Calculated properties

triclinic RbAg2TiCl8 (space group P-1)
functional: r2SCAN+rVV10
calculated band gap: 0.00 eV

monoclinic Li2MnCl6 (space group P21/c)
functional: HSE
calculated band gap: 2.14 eV

tetragonal Tb2Ni5C3 (space group P4/mbm)
functional: r²SCAN
remark: 4f levels left out
calculated band gap: 0.00 eV

Ba2SrAl2Sb4 (space group C2/m)
functional: HSE
calculated band gap: 0.24 eV

Cs5NaBr6 (space group C2/m)
functional: HSE
calculated band gap: 5.36 eV

C14H12BrClN2O4 (space group P21)
functional: HSE
calculated band gap: 3.86 eV

rhombohedral BaMgAu4Sn2 (space group R-3m)
functional: HSE
calculated band gap: 0.00 eV

monoclinic SrCuCrSe3 (space group P21/m)
functional: HSE
calculated band gap: 1.04 eV

Ba3Fe2NpO9 (space group P-3m1)
functional: HSE
calculated band gap: 3.72 eV

monoclinic CaVF5 (space group C2/c)
functional: HSE
calculated band gap: 3.66 eV

ZnGaAlTe2Se2 (space group C2)
functional: r2SCAN+rVV10
calculated band gap: 1.86 eV

monoclinic Mg5CoO6 (space group C2/m)
functional: HSE
calculated band gap: 4.55 eV

Sr2RuAuN (space group P4/mmm)
functional: HSE
calculated band gap: 0.00 eV

rhombohedral LiBiSeS (space group R3m)
functional: HSE
calculated band gap: 1.81 eV

Y6C2OS3 (space group C2/m)
functional: r²SCAN
calculated band gap: 0.00 eV

KAg2SbS4 (space group I-42m)
functional: HSE
calculated band gap: 1.27 eV